First-principles data

hydroxylated α-Al2O3(0001) with 15.3 bridging OH/nm², reaction O-H* + O-GaMe2* → (O)2GaMe* + CH4 (later ligand exchange; following O-H* + GaMe3 → O-GaMe2* + CH4; the grafted Ga is bonded to one O and one OH of the surface), in-plane supercell area 1.37 nm² by r2SCAN+rVV10 => net charge of the reacting O atom from Bader analysis of the transition state -1.57 e, net charge of the reacting H atom from Bader analysis of the transition state 0.38 e, net charge of the reacting Ga atom from Bader analysis of the transition state 1.71 e, net charge of the reacting C atom from Bader analysis of the transition state -0.39 e
amorphous HfO2 with 6.7 OH per nm², reaction O-[C6H11]* + HfCp(NMe2)3 → O-Hf(C5H5)(NMe2)2* + [C6H11]NMe2 (HfCp(NMe2)3 = (cyclopentadienyl)tris(dimethylamido)hafnium) at a full inhibitor layer of 3-hexyne (bound by hexyne + H* → C6H11*; 2.5 per nm²), less one molecule per cell,, 1.19 nm² cell by r2SCAN+rVV10 (remark: an unconfirmed saddle; one patch of a glass that a learned potential made) => q_B(reacting O, TS) from Bader charge analysis -1.21 e, q_B(reacting C, TS) from Bader charge analysis 0.34 e, q_B(reacting Hf, TS) from Bader charge analysis 2.42 e, q_B(reacting N, TS) from Bader charge analysis -1.05 e
amorphous SiO2 surface with an OH density of 4.1 nm⁻², reaction [C4H9O3P]H* + Ru(EtCp)(dmpd) → [C4H9O3P]Ru(EtCp)* + Hdmpd (Ru(EtCp)(dmpd) = (2,4-dimethylpentadienyl)(ethylcyclopentadienyl)ruthenium) at a full inhibitor layer of butylphosphonic acid (bound by BuPO3H2 + OH* → PC4H10O3* + H2O; 3.4 per nm²), in-plane cell area 1.45 nm² by r2SCAN+rVV10 (remark: an unconfirmed saddle; one patch of a glass that a learned potential made; the slab has a lower form) => q_B(reacting O, TS) from Bader charge analysis -1.43 e, q_B(reacting H, TS) from Bader charge analysis 0.63 e, q_B(reacting Ru, TS) from Bader charge analysis 0.74 e, q_B(reacting C, TS) from Bader charge analysis -0.11 e